DFT results

clean Mo(110) surface, reaction MoO2Cl2 → MoO2Cl2* (between the inhibitors) at a full inhibitor layer of C6H6 (bound by C6H6 → C6H5* + ½ H2; 2.6 per nm²), supercell area 1.54 nm², p_gas = 10 Pa / transition-state theory on optB88-vdW//r2SCAN+rVV10 (remark: not checked against measurements; from a constrained structure, not a true saddle; the inhibitors move aside, over an unknown barrier; the product can fall back, so it assumes a further step that takes 1 s; the top may be a constrained point on the way into the layer; with estimated vibrations) / log10 of the site-normalised net rate (s⁻¹) at 250 °C, parallel reactions not considered: 3.1 / log10 of the site-normalised net rate (s⁻¹) at 400 °C, parallel reactions not considered: -0.7 / log10 of the site-normalised net rate (s⁻¹) at 550 °C, parallel reactions not considered: -3.2
clean GaAs(110), S atom (bonded to H and C, and to Ga of the surface) of intact adsorbed EtSH, θ = 0.74 nm⁻² / r2SCAN on r2SCAN+rVV10 geometries / ground-state QTAIM charge of S: -0.09 e / Bader charge on core-ionised S, counting the hole's positive charge: -0.14 e / adsorbate's uptake of Bader electrons in response to core ionisation (overstates the charge transfer): 0.40